First-principles data

TaVGe (space group I4/mmm, no. 139) was studied in WC (remark: doubtful: it includes the strain energy of another functional's geometry), where its heat of formation equals -0.37 eV/atom.
ZrPt₂Mg (space group P4₂/mmc, no. 131) was studied in PBEsol, where its heat of formation equals -0.88 eV/atom.
Within HSE06, TiFe₄In (space group F-43m, no. 216) (remark: doubtful: it includes the strain energy of another functional's geometry) is found to have a heat of formation of -0.07 eV/atom.
Cs2ZnS2 (space group Ibam) was studied in PBEsol, where its heat of formation equals -1.11 eV/atom.
Within HSE06, W₅CoRu₅Pt (space group Imm2, no. 44) is found to have a heat of formation of 0.08 eV/atom.
Within PBEsol, BaMg₆Ag₄ (space group P-6m2, no. 187) is found to have a heat of formation of -0.19 eV/atom.
MgNi₆As₄ (space group P-6m2, no. 187) was studied in PET-OMat-S (machine-learned potential), where its heat of formation equals -0.30 eV/atom.
AgCu3Ga3 (space group I4mm) was studied in MACE-MPA-0 (machine-learned potential), where its heat of formation equals -0.02 eV/atom.